DFT results

When an O atom (bonded to 1 In, 1 Ga and 1 Zn; 2.75 Å from the defect) at an O vacancy holding one H (charge +1; as H on metal; the missing O was bonded to 3 In and 1 Zn; nearest metals Zn at 1.9 Å, In at 2.0 Å, In at 2.4 Å, In at 2.4 Å and Ga at 3.5 Å) in amorphous InGaZnO4 is calculated with DFT (r2SCAN) (remark: not checked against measurements; a learned potential made the glass; without the cell's charged background, about 0.2 eV higher per unit of positive charge; with the core hole its sign may differ), the O 1s binding energy shift without final-state effects, relative to the O average in the defect-free film is 0.23 eV and the defect-induced initial-state shift in the O 1s binding energy of the same atom is 0.30 eV.